First-principles data

Crystal  Space group  Theory  Result
LiTlAgCl3 (lithium thallium silver chloride)  P2_1/m, monoclinic  r2SCAN+rVV10  E_above_hull 53 meV per atom; crystal binding energy relative to isolated atoms 3.14 eV per atom; ρ 5.01 g/cm³; DFT+SOC formation energy -1.257 eV per atom
LaY2Au6 intermetallic  Immm, orthorhombic  r2SCAN  free-carrier plasma energy without interband screening 3.89 eV; smallest principal Drude plasma energy ħω_p 3.33 eV; lowest-energy plasmon 10.35 eV; localized surface plasmon resonance quality factor −ε1/ε2 at 633 nm 0.39; opaque-surface solar absorptance α_sol 42 %; visible light transmittance of a 10 nm film 39 %